First-principles data

Formula; Symmetry; Theory; Result
Ag4 Mg1 O6; R-3m, rhombohedral; r2SCAN shifted to the HSE06 gap; "ordinary refractive index at 589 nm 2.28; refractive index n in the crystallographic c direction at λ = 589 nm 1.90"
NaAgC5O5·2H2O; Pbcm; r2SCAN+rVV10 shifted to the HSE06 gap; "n (E ∥ a, λ = 589 nm) 2.44; n (E ∥ b, λ = 589 nm) 1.64; refractive index n in the crystallographic c direction at λ = 589 nm 2.45"
Bi2 Na3 S6 Tm1; C2/m, monoclinic; r2SCAN shifted to the HSE06 gap; "refractive index n for 589 nm light polarised normal to (001) 2.66; n (E ∥ a, λ = 589 nm) 2.95; n (E ∥ b, λ = 589 nm) 2.95"
O6 Rb1 Ta1 W1; Ima2, orthorhombic; r2SCAN shifted to the HSE06 gap; "n (E ∥ a, λ = 589 nm) 2.12; n (E ∥ b, λ = 589 nm) 2.10; refractive index n in the crystallographic c direction at λ = 589 nm 2.05"
Cl1 Np1 O4 P1; C2/m, monoclinic; r2SCAN shifted to the HSE06 gap; "n (E ∥ b, λ = 589 nm) 1.84; refractive index at 589 nm nearly normal to the ab plane 1.92; refractive index at 589 nm for light polarized at 7° to a 2.02"
ordered GeTe0.5Se0.5; R3m, rhombohedral; r2SCAN+rVV10 shifted to the HSE06 gap; "ordinary refractive index at 589 nm 4.88; refractive index n in the crystallographic c direction at λ = 589 nm 4.00"
Cs1 O2 Sm1; P63/mmc, hexagonal; r2SCAN shifted to the HSE06 gap; "ordinary refractive index at 589 nm 1.99; refractive index n in the crystallographic c direction at λ = 589 nm 1.93"
Mg1 O8 V4; Cm, monoclinic; r2SCAN+U shifted to the HSE06 gap; "refractive index n in the crystallographic c direction at λ = 589 nm 2.85; n (E ∥ b, λ = 589 nm) 3.27; refractive index at 589 nm normal to the bc plane 3.79"